First-principles data

| Crystal | Symmetry | System | Theory | Result | experiment |
|---|---|---|---|---|---|
| TiRuIrAl | P4mm | +2% uniaxial strain along [110] | PET-OMat-S (machine-learned potential) | average volume per atom 14.4 Å^3/atom | - |
| diamond cubic Si | Fd-3m | - | PBE | νH 0.215; Vickers hardness predicted by an empirical model 9.409 GPa; polycrystalline longitudinal elastic wave velocity vl 8.683 km s⁻¹; transverse sound velocity vt of the polycrystalline aggregate 5.229 km s⁻¹; Debye temperature (elastic) 629.4 K | Poisson's ratio 0.28 (cubic), Knoop hardness 1150 kgf/mm² (diamond, 300 K), longitudinal speed of sound 8.99 km/s (single crystal), transverse speed of sound 5.5 km/s, Debye temperature 658 K (diamond, below 4 K) |